First-principles data

Within revPBE, ordered CdSe₀.₅S₀.₅ (space group P4/mmm, tetragonal) (remark: doubtful: it includes the strain energy of another functional's geometry) is found to have an energy of mixing from CdS and CdSe in the Fm-3m structure of 14.88 meV/atom.